First-principles data

- interstitial N near the interface of SiO2 on Si3N4, 1.1 Å into the amorphous SiO2 from interface 2, bonded to 1 N + 1 Si at charge +1, bonded to 3 Si at charge -3: DFT-HSE06 (remark: one site in one model; a metastable level; includes a wider rearrangement of the stack; the defect moves or rebonds away from this site; not converged with the cell's size; this method missed its lab check) E(-1/-2) − EV, with EV of amorphous Si₃N₄ 3.35 eV, conduction band minimum of amorphous Si₃N₄ minus the (-1/-2) charge transition level 1.09 eV, E(-1/-2) − EV, with EV of amorphous SiO₂ 5.68 eV, conduction band minimum of amorphous SiO₂ minus the (-1/-2) charge transition level 1.79 eV